| Compound | Symmetry | Case | Method | Remark | A_iso(¹⁹⁵Pt) [MHz] |
|---|---|---|---|---|---|
| 3C-silicon carbide | F-43m | Si-site Pt, 3C polytype, charge 0, spin 1, about Cs symmetry, nucleus: Pt with 4 C at 2.04 to 2.05 Å, part of the defect and with the most spin | PBEsol on HSE06 geometries | transition-metal guests' couplings missed their lab check; the ground state is unsure; much of the isotropic part may be the PAW potential's error; the orbital term is left out, and may be large | -212 |
| beta-gallium oxide | - | Ga-site Pt, charge 0, spin 1/2, on the Ga site with 6 O at a mean 2.00 Å, about C1 symmetry, nucleus: Pt with 6 O at 2.01 to 2.29 Å, part of the defect and with the most spin | r2SCAN on HSE06 geometries | transition-metal guests' couplings missed their lab check; much of the isotropic part may be the PAW potential's error; the orbital term is left out, and may be large; in a test radical the isotropic part was over 25% off the all-electron value | 367 |